Computed values

Crystal	System	Theory	Remark	⁹¹Zr dipolar hyperfine term T (A∥ = a_iso + 2T) [MHz]
monoclinic zirconium(IV) oxide	missing O atom complexed with O-site C, charge +1, spin 1/2, on the O site with 4 Zr at a mean 2.21 Å and the O site with 3 Zr at a mean 2.09 Å, about C1 symmetry, nucleus: Zr with 6 O at 2.06 to 2.32 Å and 1 C at 2.39 Å, 2.39 Å from the atom with the most spin	PBEsol on HSE06 geometries	this charge is never the stable one; the isotropic part lacks core polarization	-5.55